r2SCAN+rVV10 run on GaN(0001) slab with its topmost Ga atoms present as 75% Ga–NH₂ and 25% Ga–NH₃, band of the symmetric N-H stretch of weakly hydrogen-bonded NH2 bonded to Ga (6 modes per cell), 1.0 nm² cell (remark: the slab has an unscreened polarization field) finished: lowest harmonic normal-mode frequency within the band = 3430 cm-1, harmonic wavenumber of the highest mode in the band = 3457 cm-1
rev-vdW-DF2 run on Cl-capped (001) face of silicon with 2×1 periodicity, band of the symmetric Si-Cl stretch of Cl bonded to Si (mixed with the Ge-Si stretch of Si bonded to three Cl and Ge; skeletal bend at Si bonded to three Cl and Ge; one mode per cell) at the reacting site after the step SiCl2(g) + Cl* → SiCl3* (at a surface Ge atom next to Si), 2.4 nm² cell (remark: not checked against measurements; the product may have lower forms) finished: infrared intensity per cell for polarization perpendicular to the surface = 17 km/mol
HISS run on threefold-coordinated Ge atom with one dangling bond and three Ge neighbours, near the interface between SiO₂ and Ge(001), 0.7 Å into the Ge from interface 1, total charge +1, reaction: Ge-H + H in a bond of the channel → bare Ge + H2 (remark: one path at one site in one model; not checked against measurements) finished: relative energy of the initial configuration (zero: isolated neutral dangling bond + gaseous H₂ + hole at the top of the Ge valence band) = 0.10 eV, energy at the top of the reaction barrier, taking an isolated uncharged dangling bond plus free H₂ plus a hole at the germanium valence-band top as zero = 1.09 eV, relative energy of the final state (zero = isolated neutral dangling bond + H₂ gas + hole at EV of Ge) = 0.25 eV
HSE06-D3//r2SCAN+rVV10 run on HfF₄ on OH-terminated 4H-SiC(0001), all top-layer Si dangling bonds capped by OH, coverage 1.02 per nm², intact (remark: not checked against measurements; an idealized termination) finished: binding energy to the surface (negative if bound) = -1.76 eV
ωB97M-V//ωB97X-D3(BJ) run on gas-phase reaction CoI⁻ → Co⁻ + I (remark: not checked against measurements; includes a large, rough spin-orbit shift; a ground state's spin is unsure) finished: 0 K dissociation energy = 3.37 eV
transition-state theory on optB88-vdW//r2SCAN+rVV10 run on OH-terminated amorphous SiO₂ (4.1 OH nm⁻²), reaction O-H* + Hf(NMe2)4 → O-Hf(NMe2)3* + HNMe2 (Hf(NMe2)4 = tetrakis(dimethylamido)hafnium) at a full inhibitor layer of trimethoxy(phenyl)silane (bound by SiPh(OMe)3 + H* → SiC8H11O2* + CH4O; 2.1 per nm²), 1.45 nm² cell, gas at 10 Pa (remark: not checked against measurements; one patch of a glass that a learned potential made; the slab has a lower form; the top may be a constrained point on the way into the layer; with estimated vibrations) finished: log10(net TOF / s⁻¹) at 150 °C, without competing reactions = -2.4, log10(net TOF / s⁻¹) at 250 °C, without competing reactions = -3.3, log10(net TOF / s⁻¹) at 350 °C, without competing reactions = -3.8
r2SCAN ΔSCF run on hafnium zirconium oxide HfZrO₄ (Pc, No. 7), (N_O–Mg_Hf) defect complex, polar orthorhombic phase, Hf and Zr in alternate (001) planes, charge -1, on the O site with 2 Hf at 2.04 to 2.14 Å and 1 Zr at 2.17 Å, atom: Mg with 6 O at 1.97 to 2.45 Å and 1 N at 2.27 Å, part of the defect (remark: such values missed their lab check, which had only other elements; the frozen core may make Mg's shifts 10 to 20% too large) finished: Mg 2p core-level binding energy shift relative to substitutional Mg on the Hf site in charge state -2 = -0.16 eV, initial-state component of the Mg 2p XPS chemical shift, referenced to magnesium substituting for hafnium in the -2 charge state = -0.08 eV, final-state contribution to the Mg 2p core-level shift relative to Mg on the Hf site in charge state -2 = -0.08 eV
r2SCAN+rVV10 run on free-standing (1̄11) slab of monoclinic (P21/c) HfO₂ with 6 cation layers, bare, doped with 2 Al for Hf and 1 O vacancy per 44 Å² cell, dopants in the outermost cation layer (remark: not checked against measurements) finished: dopant solution energy with corundum Al2O3 and monoclinic HfO₂ as reservoirs = 0.862 eV per Al, doping-induced shift of the dopant-side vacuum level relative to the far-side vacuum level = 0.17 eV
r2SCAN meta-GGA run on P segregated at the Σ3 (111)[11̄0] symmetric tilt grain boundary in fcc Rh, one solute atom per 0.75 nm² (remark: this method missed its lab check) finished: ΔE_seg for the most stable segregation site, bulk Rh substitutional reference (negative = attractive) = -0.07 eV
r2SCAN+rVV10 run on wurtzite AlN with 33.3% Sc on the cation sublattice, (0001) film at +2% biaxial strain, one quasi-random Al32Sc16N48 cell, single domain (remark: not checked against measurements) finished: elastic modulus C11 = 297 GPa, elastic modulus C12 = 140 GPa, elastic modulus C13 = 131 GPa, elastic modulus C33 = 162 GPa, elastic modulus C44 = 119 GPa
GGA-PBEsol run on polar orthorhombic (Pca21) Hf0.5Zr0.5O2 with Sr on 3.12% of the cation sites and compensating vacancies on 1.56% of the O sites, (111) film at +2% biaxial strain, one quasi-random Zr16Hf15SrO63 cell, single domain, axis 1 the long one and 3 along the polarization as counted from fluorite (remark: not checked against measurements) finished: piezoelectric constant e33 = -1.27 C m⁻², piezoelectric constant e31 = -2.02 C m⁻², piezoelectric constant e32 = -1.75 C m⁻², piezoelectric constant e15 = -0.40 C m⁻², piezoelectric constant e24 = 0.66 C m⁻²
ωB97M-V/C-PCM//B3LYP-D4 run on Si nitride Si-N scission by H₃PO₄ (Si(NHSiH₃)₃-NH₂ cluster, aqueous phase), 3 further explicit waters, etchant at 1 mol/L, associative path (remark: this method missed its lab check; the change with temperature is unreliable; ωB97M-V's Si-N barriers are far below those from measured etch rates) finished: per-bond log10 TST rate (rate in s⁻¹) for 1 M etchant at T = 80 °C = 6.4, per-bond log10 TST rate (rate in s⁻¹) for 1 M etchant at T = 160 °C = 5.7
r2SCAN+rVV10 run on fluorinated β-phase Ga₂O₃(010) with 11.6 F per square nanometre, ligand transfer F* + CCl4 → Cl* + CFCl3, which hands Cl to a top Ga atom (originally bonded to 3 F and 2 O), 1.37 nm² cell (remark: this method missed its lab check on barriers; the saddle may be that of another motion; the surface is metastable, as it has a lower form) finished: reaction barrier with respect to the adsorbed reactant = 0.44 eV, transition state energy with respect to the separated reactants = -0.23 eV, reverse barrier height referenced to the adsorbed products = 0.42 eV
HSE06+rVV10 on r2SCAN+rVV10 geometries run on single-atom Zn on a suspended graphene monolayer with a 21.8° misorientation tilt grain boundary built from pentagons and heptagons (remark: not checked against measurements) finished: activation energy for penetration of the sheet from the site where it lands = 7.80 eV
TASK run on a Si dangling bond (backed by three O) with P in place of the Si near the interface of SiO2 on the polar faces of 4H-SiC, 4.6 Å into the amorphous SiO2 from interface 1, the Si face, (0001), of 4H-SiC against SiO2 (remark: one site in one model; shallow levels aren't counted) finished: stable charge state q for all Fermi levels in the 4H-SiC gap = 0.00 e
r2SCAN+rVV10 run on OSG network (SiCOH) of composition Si₂₇C₁₈O₄₅H₅₄ with 1.5 silicon atoms per CH3 group, reaction Si-O + HCl → Si-Cl + H-O of one molecule with one Si-O bond, at one 1.62 Å bond picked as typical, with the attacked Si bonded to 4 O, and the leaving O to 2 Si at an angle of 145° to the bond, in the product (remark: the glass is a bond-switching model) finished: separation between the Si under attack and the departing O = 3.45 angstrom, d(Si–Cl) between the attacked atom and the Cl from the molecule = 2.07 angstrom, distance of the transferred hydrogen atom from the molecule's chlorine atom = 2.21 angstrom, d(O_leaving–H_transferred) = 0.97 angstrom
scalar-relativistic ωB97M-V run on free pair of neutral boron and rhodium atoms, lowest electronic state found, spin-unrestricted (remark: unlike r2SCAN's) finished: difference between the numbers of majority- and minority-spin electrons at 0.2 Å = 0.00
ωB97M-V//ωB97X-D3(BJ) run on gas-phase dissociative electron attachment e⁻ + SiH(NEt2) → SiH + NEt2⁻ (remark: not checked against measurements) finished: thermochemical threshold at 0 K = 3.39 eV
r2SCAN+rVV10 run on monoclinic P21/c HfO₂ with Zr replacing 25% of the cations, the Zr filling neighbouring cation planes one after another, normal to the polar phase's c axis, stress-free, Hf24Zr8O64 cell finished: mass density ρ = 9.097 g/cm3, effective polar phonon wavenumber = 347 cm-1
r2SCAN+rVV10 run on Cl substituting for Si at the coincidence interface of Si-terminated CoSi2(111) with two sheets of graphene, substituting on the most open Si site, one solute atom per 1.10 nm², matched at 3:7 surface cells, rotated by 10.9°, graphene strained by 0.1% and 0.1% (remark: not checked against measurements; an idealized interface, with no sites tried inside the graphene) finished: solute segregation energy, referenced to a substitutional site in bulk CoSi₂ (negative values favour segregation) = -3.40 eV
HSE06 ΔSCF on r2SCAN+rVV10 geometries run on clean amorphous InGaZnO₄, surface Zn atom (bonded to 4 O; 1.6 Å below the adsorbate-free surface's top heavy atom) beside reacted Ta(NMe2)5 (split into C8H24N4Ta (on Ga and O) and C2H6N (on Ga)), coverage 0.86 per nm² (remark: its lab check passed, but had no case like this; one small patch, and a learned potential made the glass; its calibration, in a metal, may not carry over; other products may be lower) finished: binding energy Eb of the zinc 2p3/2 level with respect to the vacuum level of the surface without adsorbates (calibrated to one measured line) = 1027.18 eV
rev-vdW-DF2 run on SiHF₂(ads) → SiF₂(ads) + H(ads) on NiSi(111) with mixed Ni/Si termination (remark: this method missed its lab check) finished: activation barrier relative to the adsorbed reactant = 0.30 eV
GGA-PBEsol run on Mn segregated to the coincidence interface between Cu(111) and W(110), one solute atom per 1.11 nm², matched at 10:8 surface cells, rotated by 5.3°, W strained by -0.3% and -2.3% (remark: the same calculation in r2SCAN missed its lab check; an idealized interface, with no sites tried inside the W; the conductor would break within itself first) finished: free-surface minus interface segregation energy per solute atom (Rice-Wang, negative = embrittling), with the solute on the W fracture surface = 0.41 eV
ωB97X-D3(BJ) run on gaseous Rh(OAc), name: (acetato)rhodium finished: Rh(center)–O(ligand) distance = 2.207 angstrom, bond angle ∠(O–Rh–O) = 60 °